Calculated properties

alumina, molybdenum diffusing interstitially, corundum, +2 charge state, unpaired electrons: 2 / RPA+ on HSE06's orbitals (remark: 1 of the search's elastic bands or relaxations gave no result, which could hide a lower path; this method missed its lab check) / migration barrier (along [0 0 1]): 3.50 eV
kiddcreekite Cu₆SnWS₈, nitrogen atom occupying a sulfur lattice site (NS), 16e site (0.88, 0.88, 0.88) / r2SCAN with HSE06 band edges / transition level above valence band (0/-1): 0.23 eV / transition level below conduction band (0/-1): 1.37 eV
Ti₂InN MAX phase(10-10) surface, top layer 2 N, then Ti₂In / r²SCAN / work function: 4.50 eV
monoclinic InSbSe (space group Pm), hydrogen in an interstitial position (Hᵢ) / DD-RSH-CAM / transition level above valence band (+1/-1): 1.08 eV / transition level below conduction band (+1/-1): 0.52 eV